Computed values

Compound  Symmetry  System  Theory  Remark  Result
reaction IrO(MeCp)* → Ir(MeCp)* + O* on Ir(100)  -  -  rev-vdW-DF2  this method missed its lab check; an adsorbate's ring lies on the surface, and has nearly left its metal  forward activation barrier from the adsorbed reactant 0.62 eV
bare GaN(10-10)  -  surface Ga atom (bonded to 3 N, and to C of the adsorbate; 0.1 Å below the adsorbate-free surface's top heavy atom) beside intact adsorbed hexafluoroacetylacetone (enol), coverage 1.01 per nm²  r2SCAN ΔSCF on r2SCAN+rVV10 geometries  its lab check passed, but had no case like this; its calibration, in a metal, may not carry over; at best metastable, as a reacted form is lower  Ga 2p3/2 binding energy (referenced to the vacuum level of the adsorbate-free surface, calibrated to one measured line) 1122.25 eV
gallium phosphide  -  arsenic atom occupying a gallium lattice site, lowest formation energy configuration for each q  HSE06  the same atoms are lower as another defect; not checked against measurements  defect relaxation volume in charge state +2 at E_F = E_VBM 4.2 Å^3; relaxation volume (charge state +2, electron reservoir at the CBM) -2.3 Å^3; strain derivative of the defect formation energy, dE_f/dε, for biaxial tension in the (001) plane, q = +2, E_F at the VBM -26 meV/%; linear coefficient of E_f(ε) for uniaxial stress in the [110] direction, ε > 0 in tension, charge state +2, ε_F at the VBM -13 meV/%
amorphous In-Zn mixed oxide with a molar In-to-Zn ratio of 1:2  -  O atom (of a hydroxyl; neighbours In at 2.15 Å (which has 6 O), In at 2.16 Å (5 O); H at 1.005 Å; 1.01 Å from the defect) at interstitial H (charge +1; as a hydroxyl; nearest metals Zn at 2.2 Å, In at 2.5 Å, In at 2.7 Å, Zn at 2.8 Å and Zn at 2.9 Å)  HSE06 on r2SCAN geometries  such values missed their lab check; a learned potential made the glass  C_Q(¹⁷O) 5.34 MHz; quadrupolar asymmetry parameter η_Q 0.62
bcc iron  -  rhenium on a lattice site  RPBE  this method missed its lab check  ΔE_f at a hydrostatic volume change ΔV/V_0 = -1.5% 96 meV; ΔE_f at a hydrostatic volume change ΔV/V_0 = +1.5% -89 meV; formation energy shift under -2% in-plane biaxial strain on (110) 177 meV; formation energy shift under +2% in-plane biaxial strain on (110) -96 meV; change in defect formation energy at -1% strain under uniaxial stress along [100] 20 meV; change in defect formation energy at +1% strain under uniaxial stress along [100] -17 meV
amorphous In-Ga mixed oxide with a molar In-to-Ga ratio of 1:2  -  O atom (bonded to 3 Ga; 2.84 Å from the defect) at an O vacancy (charge +2; the missing O was bonded to 3 Ga; nearest metals Ga at 1.9 Å, Ga at 2.1 Å, Ga at 2.4 Å, Ga at 3.1 Å and In at 3.3 Å)  HSE06 on r2SCAN geometries  such values missed their lab check; a learned potential made the glass  C_Q(¹⁷O) 6.61 MHz
amorphous Ga-Zn oxide (Ga:Zn = 1:5)  -  Zn atom (bonded to 4 O; 3.87 Å from the defect) at an O vacancy (charge 0; the missing O was bonded to 4 Zn; nearest metals Zn at 1.5 Å, Zn at 1.7 Å, Zn at 2.4 Å, Zn at 2.9 Å and Zn at 3.0 Å)  LAK on r2SCAN geometries  such values missed their lab check; a learned potential made the glass; includes a lasting rearrangement of the glass  ⁶⁷Zn NMR quadrupolar coupling parameter C_Q -26.9 MHz
clean Cu(111) surface  -  one impact of a neutral 5 eV Cl atom, normal incidence, impact line 0.71 Å from one top Cu atom and 1.90 Å from another top Cu atom, slab at 0 K, at peak force on the projectile  r²SCAN  not checked against measurements; one trajectory, not a mean  PE vs. resting slab + distant projectile 1.47 eV
amorphous In-Ga-Zn-O (In:Ga:Zn = 2:3:1)  -  O atom (neighbours Ga at 1.90 Å (which has 4 O), Ga at 1.90 Å (4 O), Zn at 2.00 Å (4 O), Zn at 2.15 Å (4 O)), undefected host, quenched structure no. 8  LAK ΔSCF on r2SCAN geometries  not checked against measurements; a learned potential made the glass  O 1s core-level shift (CLS) from the mean O binding energy in the pristine film 0.85 eV
otherwise H-covered Ge(110)  -  reaction B(CH3)3(g) → B(CH3)2* + CH3* (dissociative adsorption) at two bonded surface atoms (bare Ge and bare Ge), 1.36 nm² cell  transition-state theory on r2SCAN+rVV10  this method missed its lab check on barriers  log10 of the rate coefficient in s⁻¹ for crossing the barrier out of the adsorbed state at 300 °C 6.3; log10 of the rate coefficient in s⁻¹ for crossing the barrier out of the adsorbed state at 400 °C 7.2; log10 of the rate coefficient in s⁻¹ for crossing the barrier out of the adsorbed state at 500 °C 7.8
amorphous SiO2 with a surface OH density of 4.1 nm⁻²  -  band of the Hf-O stretch of O bonded to C and Hf (mixed with the O-C stretch of CH3 bonded to O; one mode per cell) at the reacting site after the step O-H* + O-Hf(OMe)3* → (O)2Hf(OMe)2* + MeOH (earlier: Hf(OMe)4 monomer binds at O-H and loses OMe as MeOH), simulation cell of 1.5 nm²  r2SCAN+rVV10  one small patch, and a learned potential made the glass; the product may have lower forms  ⟨d⟩ of the stretching bonds 1.898 Å; Cartesian spring constant between the bonded atoms along the internuclear axis 26.9 eV/Å²; participation of the named motion in the band 79 %
Ag diffusion along the Σ3 (112)[1-10] symmetric tilt grain boundary in bcc Mo  -  -  r²SCAN  this method missed its lab check  energy of Ag in the substitutional position above its ground-state configuration there 0.00 eV; energy of the Ag–vacancy pair on the Mo lattice sites above the Ag ground-state configuration there 2.29 eV
o-HfO2 (Pca2₁, polar) with 3.12% of O sites vacant and uncompensated  -  (111) film at +2% biaxial strain (Hf32O62 cell), homogeneous reversal with exchange of polar and spacer layer roles  r²SCAN  not checked against measurements; another path to the same state is lower  ferroelectric switching barrier 59.3 meV per formula unit
adsorbed Co monomer on Pt(111) stretched biaxially by 3%  -  -  RPBE  not checked against measurements  lowest hopping diffusion barrier 0.269 eV
titanium nitride  No. 225  B randomly substituted for N, 2.9 defects per 100 lattice sites, i.e. 6% of the N sublattice  r2SCAN on PBEsol geometries  -  approximate Ti share of the projected DOS at the Fermi level 89 %; approximate N share of the projected DOS at the Fermi level 11 %; approximate B share of the projected DOS at the Fermi level 1 %
Mg1 Se4 Zn3  No. 215  hafnium atom occupying a zinc lattice site, ordered alloy  r²SCAN  -  Q_Bader(Hf), q = +2 2.07 e; Q_Bader(Hf), q = +1 1.77 e; Q_Bader(Hf), q = 0 1.89 e
HZO  No. 7  oxygen vacancy complexed with a strontium atom occupying a hafnium lattice site, polar orthorhombic phase, Hf and Zr in alternate (001) planes, charge -1, spin 1/2, on the O site with 2 Hf and 1 Zr at a mean 2.11 Å, about C1 symmetry, nucleus: O with 2 Hf at 2.12 to 2.24 Å and 2 Zr at 2.15 to 2.21 Å, 2.21 Å from the atom with the most spin  DD-PBE0 on HSE06 geometries  -  isotropic ¹⁷O hyperfine constant A_iso -11.9 MHz; ¹⁷O anisotropic HFCC A_aniso (A∥ = A_iso + 2A_aniso) -1.53 MHz; ¹⁷O quadrupole coupling constant -1.22 MHz; Voronoi atomic spin population ρ 0.012 electrons
diamond cubic Si  Fd-3m  Ga on Si's site next to Se on Si's site, net spin 0 μB at charge +1 and 1 μB at charge 0  HSE06  -  mass-weighted atomic displacement between the relaxed +1 and 0 charge states 0.87 amu^½ Å; peak atomic displacement for the +1/0 charge-state pair 0.06 Å
monoclinic hafnium oxide  -  vanadium atom occupying a hafnium lattice site, charge +2, spin 1/2, about C1 symmetry, nucleus: O with 1 V at 1.73 Å and 2 Hf at 2.25 to 2.44 Å, 2.58 Å from the atom with the most spin  HSE06  a lower, rearranged state exists  smallest-magnitude principal value of the ¹⁷O hyperfine tensor -0.32 MHz; ¹⁷O principal hyperfine coupling constant (middle by magnitude) -0.85 MHz; largest-magnitude principal value of the ¹⁷O hyperfine tensor -15.3 MHz; core correction A_1c to the ¹⁷O Fermi-contact hyperfine coupling 4.17 MHz
bare Co(0001)  -  Cl atom (bonded to Ta, and to 2 Co of the surface; one of 2 alike) of intact adsorbed TaCl5, coverage 1.19 per nm²  r2SCAN ΔSCF on r2SCAN+rVV10 geometries  not checked against measurements  ΔE_B(Cl 2p3/2) + Φ(adsorbate-free surface), relative to the average over 5 Cl bonded to Ta in gaseous TaCl5 -2.06 eV; initial-state part of the Cl 2p3/2 shift (relative to Cl bonded to Ta in gaseous TaCl5, a mean over 5 such atoms, after adding the adsorbate-free surface's work function) 0.52 eV; final-state (screening) part of the Cl 2p3/2 shift (relative to Cl bonded to Ta in gaseous TaCl5, a mean over 5 such atoms, after adding the adsorbate-free surface's work function) -2.58 eV
a parallel bilayer of CdI2-type ZnBr2 on SnSe2 in AbC CaB stacking  -  sites lettered from the bottom, anions in capitals, strained to a common lattice  HSE06-D3(BJ) on r2SCAN+rVV10 geometries  not checked against measurements  ΔV (top vacuum − bottom vacuum) 40.1 mV
Ca/W co-substituted Pca2₁ HfO2 (Ca on 3.12% of cation sites, W on 3.12% of cation sites)  -  no applied stress, random alloy modelled by one Hf30CaWO64 SQS, single-domain, axis convention: 1 the longest axis, 3 parallel to P on the fluorite-referenced branch  LDA  not checked against measurements  e33 -1.46 C/m²; e31 -1.45 C/m²; e32 -1.36 C/m²; e15 -0.17 C/m²; e24 0.71 C/m²
pre-reactive complex of the abstraction Al(CH3)2Cl + NH2 → Al(CH2)(CH3)Cl + NH3 in the gas phase  -  spin multiplicity 2  r2SCAN-D4//ωB97X-D3(BJ)  not checked against measurements  enthalpy relative to the separated reactants at 298 K -140.8 kJ/mol
β-Si3N4(0001) with 6.0 F and 6.0 NH per nm²  -  ligand transfer F* + GeCl4 → Cl* + GeFCl3, which hands Cl to a top Si atom (originally bonded to 3 N and 1 F), 1.50 nm² cell  transition-state theory on HSE06-D3(BJ)//r2SCAN+rVV10  r2SCAN+rVV10 missed its lab check on barriers  log10 of the pseudo-first-order rate constant in s⁻¹ per free site, from the gas at 1 Torr and 150 °C -24.8; log10 of the pseudo-first-order rate constant in s⁻¹ per free site, from the gas at 1 Torr and 250 °C -19.8; log10 of the pseudo-first-order rate constant in s⁻¹ per free site, from the gas at 1 Torr and 350 °C -16.5; log10 of the unimolecular rate constant in s⁻¹ at 150 °C, adsorbed state to transition state -18.7; log10 of the unimolecular rate constant in s⁻¹ at 250 °C, adsorbed state to transition state -12.9; log10 of the unimolecular rate constant in s⁻¹ at 350 °C, adsorbed state to transition state -8.9